Simulation summary

| compound | space group | method | density ρ [g/cm3] | formation energy with respect to competing phases [meV/atom] | atomization energy per atom [eV atom⁻¹] |
|---|---|---|---|---|---|
| Cd₂AuInTe₄ | I-42m | r2SCAN+rVV10 | 6.45 | 37 | 2.74 |
| CsKIn₂Sb₈ | Pmn2₁ | r2SCAN+rVV10 | 5.23 | 4 | 2.75 |